Simulation summary

- SiHN(CH₃)₂_ads → SiN(CH₃)₂_ads + H_ads on silicon-terminated Mo₅Si₃(110): harmonic transition-state theory on RPBE//rev-vdW-DF2 200 °C forward rate constant, log10(k/s⁻¹) 8.4, 300 °C forward rate constant, log10(k/s⁻¹) 9.2, 400 °C forward rate constant, log10(k/s⁻¹) 9.8, 300 °C reverse rate constant per site at unit coverages, log10(k/s⁻¹) 5.6
- added Be atom in a-InGaZnO₄, charge +2, mean over cells: r2SCAN meta-GGA (remark: a learned potential made the glass) atoms-in-molecules charge of Be in the pre-migration state 1.76 e, total magnetisation at the starting point of the migration path 0 μ_B, nearest-neighbor distance of Be in the initial state of migration 1.63 Å, host strain energy at the start of the migration path 3.56 eV